Relaxed structures from a DFT study of interstitial Al at the (11-21) twin boundary in WC-type TaN

They can include metastable forms and reference structures, such as a clean host or a free molecule. Learned potentials proposed many of the starting structures, and made any amorphous part.

A slab (AlN88Ta88, net moment 0.7 μB), relaxed in r2SCAN with the first 20 atoms held:
177
Lattice="5.0862 6.4738 0 -5.0862 6.4738 0 0 0 41.15" pbc="T T F"
N 0.192 1.809 18.744
N -2.351 5.046 18.744
N 2.735 5.046 18.744
N 0.192 8.283 18.744
Ta -1.455 3.15 19.436
Ta -3.998 6.387 19.436
Ta 1.088 6.387 19.436
Ta -1.455 9.624 19.436
N 0.006 4.425 20.268
N -2.537 7.662 20.268
N 2.549 7.662 20.268
N 0.006 10.899 20.268
Ta 1.469 3.154 21.1
Ta -1.074 6.39 21.1
Ta 4.012 6.39 21.1
Ta 1.469 9.627 21.1
N -0.179 1.813 21.79
N -2.722 5.05 21.79
N 2.364 5.05 21.79
N -0.179 8.287 21.79
Ta -1.452 3.263 6.503
Ta -3.995 6.499 6.503
Ta 1.091 6.499 6.503
Ta -1.452 9.736 6.503
N 0.13 4.688 7.097
N -2.413 7.925 7.097
N 2.673 7.925 7.097
N 0.13 11.162 7.097
Ta 1.022 2.698 7.665
Ta -1.521 5.935 7.665
Ta 3.566 5.935 7.665
Ta 1.022 9.172 7.665
N 0.211 0.734 8.32
N -2.332 3.971 8.32
N 2.754 3.971 8.32
N 0.211 7.208 8.32
Ta -1.527 2.002 9.007
Ta -4.07 5.239 9.007
Ta 1.017 5.239 9.007
Ta -1.526 8.476 9.007
N 0.189 3.288 9.667
N -2.354 6.525 9.667
N 2.732 6.525 9.667
N 0.189 9.762 9.667
Ta 1.029 1.336 10.316
Ta -1.515 4.573 10.316
Ta 3.572 4.573 10.316
Ta 1.029 7.81 10.316
N 0.183 5.863 10.966
N -2.36 9.1 10.966
N 2.726 9.1 10.966
N 0.183 12.336 10.966
Ta 1.028 3.907 11.621
Ta -1.515 7.144 11.621
Ta 3.571 7.144 11.621
Ta 1.028 10.38 11.621
N 0.179 1.954 12.277
N -2.364 5.191 12.277
N 2.722 5.191 12.277
N 0.179 8.428 12.277
Ta -1.514 3.242 12.931
Ta -4.057 6.479 12.931
Ta 1.029 6.479 12.931
Ta -1.514 9.715 12.931
N 0.182 4.528 13.585
N -2.361 7.765 13.585
N 2.725 7.765 13.585
N 0.182 11.002 13.585
Ta 1.029 2.575 14.24
Ta -1.514 5.812 14.24
Ta 3.572 5.812 14.24
Ta 1.029 9.049 14.24
N 0.182 0.621 14.893
N -2.361 3.857 14.893
N 2.725 3.857 14.893
N 0.182 7.094 14.893
Ta 1.029 5.146 15.549
Ta -1.514 8.383 15.549
Ta 3.572 8.383 15.549
Ta 1.029 11.62 15.549
N 0.186 3.192 16.198
N -2.357 6.429 16.198
N 2.729 6.429 16.198
N 0.186 9.666 16.198
Ta -1.515 4.486 16.855
Ta -4.058 7.723 16.855
Ta 1.028 7.723 16.855
Ta -1.515 10.96 16.855
N 0.192 5.763 17.52
N -2.351 9 17.52
N 2.735 9 17.52
N 0.192 12.237 17.52
Ta 1.038 3.806 18.189
Ta -1.505 7.043 18.189
Ta 3.581 7.043 18.189
Ta 1.038 10.28 18.189
Ta -1.024 3.81 22.346
Ta -3.567 7.047 22.346
Ta 1.519 7.047 22.346
Ta -1.024 10.284 22.346
N -0.179 5.767 23.015
N -2.722 9.004 23.015
N 2.364 9.004 23.015
N -0.179 12.241 23.015
Ta 1.528 4.49 23.68
Ta -1.015 7.727 23.68
Ta 4.071 7.727 23.68
Ta 1.528 10.964 23.68
N -0.173 3.197 24.337
N -2.716 6.434 24.337
N 2.37 6.434 24.337
N -0.173 9.671 24.337
Ta -1.016 5.151 24.987
Ta -3.559 8.387 24.986
Ta 1.527 8.387 24.986
Ta -1.016 11.624 24.987
N -0.169 0.625 25.642
N -2.712 3.862 25.642
N 2.374 3.862 25.641
N -0.169 7.098 25.642
Ta -1.016 2.58 26.296
Ta -3.56 5.818 26.298
Ta 1.527 5.817 26.296
Ta -1.016 9.054 26.296
N 2.375 7.769 26.95
N -0.17 4.533 26.95
N -2.712 7.768 26.951
N -0.168 11.007 26.95
Ta 1.527 3.244 27.604
Ta -1.018 6.485 27.607
Ta 4.071 6.484 27.607
Ta 1.527 9.721 27.605
N -0.168 1.961 28.26
N -2.711 5.2 28.261
N 2.375 5.199 28.257
N -0.168 8.434 28.26
Ta -1.016 3.912 28.912
Ta -3.559 7.152 28.924
Ta 1.526 7.152 28.912
Ta -1.012 10.383 28.911
N -0.17 5.868 29.567
N -2.714 9.096 29.566
N 2.377 9.101 29.566
N -0.168 12.342 29.573
Ta -1.012 1.346 30.228
Ta -3.558 4.577 30.224
Ta 1.535 4.572 30.208
Ta -1.022 7.82 30.234
N -0.157 3.288 30.878
N -2.728 6.533 30.885
N 2.373 6.545 30.868
N -0.179 9.764 30.881
Ta 4.073 5.237 31.532
Ta -1.017 5.265 31.524
Ta 1.523 8.497 31.532
Ta 1.534 2.017 31.565
N 2.407 4.008 32.075
N -0.195 0.752 32.224
N -2.714 3.95 32.166
N -0.17 7.212 32.188
Ta 1.582 5.91 32.814
Ta -0.987 2.698 32.873
Ta -3.58 5.872 32.877
Ta -1.076 9.136 32.9
N -0.133 4.705 33.337
N -2.663 7.772 33.448
N 2.41 7.944 33.422
N -0.16 11.119 33.421
Ta -1.178 6.369 34.236
Ta 3.958 6.538 34.152
Ta 1.317 9.659 34.168
N -2.631 5.188 34.679
N 2.316 5.332 34.711
N -0.162 8.536 34.654
N -0.354 2.255 34.77
Ta 0.76 4.167 34.954
Al -3.814 7.784 34.978
